Simulation summary

At the GGA-PBEsol level, CdGaSbTe (space group R3m) shows an enthalpy of formation of -0.2 eV atom⁻¹.

At the MS1 level, trigonal Ag1 Al5 (space group P3m1, trigonal) shows an electronic density of states near the Fermi level (within about 0.4 eV) of 0.359 states/eV per atom.

At the HSE level, Mo substituting for Ru (MoRu) (site 2 of 3) in tetragonal Al6 Ni1 Ru5 (space group P4/mmm, tetragonal) (1 out of 20) shows an electronic density of states near the Fermi level (within about 0.4 eV) of 0.387 states/eV per atom.

According to r²SCAN, the (110) facet of tetragonal Bi1 In2 P1 (space group I-42d, tetragonal) (4.5 Å thick film) has a VBM depth below vacuum of 5.0 eV.